[PBEsol] ordered Sc0.5Al1.5BN3 [Cm]: volume per atom = 10 Å³ per atom